Simulation summary

Compound, Method, Electronic density of states near the Fermi level (within about 0.2 eV) [states/eV per atom], Mean magnitude of the group velocity on the Fermi surface [10⁵ m/s]
face-centered cubic elemental lead, WC, 0.491, 14.28